At the G₀W₀@r2SCAN + r2SCAN relaxation energies level, Pd on Ta's site in ferroelectric LiTaO3 (R3c) (remark: less sure for a partly filled d or f shell; a charge may not be stable; an unsure finite-size correction; the host's gap is unsure; a doubtful quasiparticle; not converged with the cell's size; not checked against measurements) shows a transition level above valence band (-4/-5) of 5.81 eV. At the DD-RSH-CAM level, a N_{Sb} center in GaAlSb2 (#115) (alloy with ordered site occupancies) (remark: spin-orbit coupling matters here, and is left out; a charge may not be stable) shows a transition level above valence band (0/-1) of 1.04 eV, a transition level below conduction band (0/-1) of 0.12 eV, a transition level above valence band (-1/-2) of 1.12 eV and a transition level below conduction band (-1/-2) of 0.04 eV. According to HSE06 + a hydrogenic model with r2SCAN's band mass, an In_{Zn} center in MgZn3Se4 (#215) (alloy with ordered site occupancies) (remark: the host's gap may be too narrow; this method missed its lab check) has a transition level above valence band (+1/0) of 2.61 eV and a transition level below conduction band (+1/0) of 0.03 eV. At the HISS level, Mo on Al's site in wurtzite AlN (P63mc) (net spin 3 μB at charge 0 and 4 μB at charge -1, in a metastable form at charge 0) (remark: this method missed its lab check) shows a transition level above valence band (0/-1) of 4.75 eV and a transition level below conduction band (0/-1) of 1.87 eV.